Within HSE, Au2Co2TeO6 (space group C2/m, #12) is found to have a computed band gap of 1.19 eV.
V2GeO6 (space group C2/m, #12) (AFM, alternating (010) planes) was studied in GGA-PBEsol, where its computed band gap equals 0.00 eV.